Computed values

F bound to a monovacancy in Ti (P6<sub>3</sub>/mmc) (F next to 5 Ti) was studied in PBEsol on rescaled r2SCAN geometries (remark: not checked against measurements), where its interstitial F–vacancy binding energy without zero-point correction (positive = attractive) equals 0.63 eV and its E<sub>b</sub>(F–vacancy) for interstitial F (positive = bound, incl. r²SCAN ZPE) equals 0.63 eV.
The V_Ru–F complex in RuSi (Pm-3m) (F next to 3 Si and 1 Ru) was studied in r2SCAN+rVV10 on rescaled r2SCAN geometries (remark: not checked against measurements), where its interstitial F–vacancy binding energy without zero-point correction (positive = attractive) equals 2.81 eV and its E<sub>b</sub>(F–vacancy) for interstitial F (positive = bound, incl. r²SCAN ZPE) equals 2.85 eV.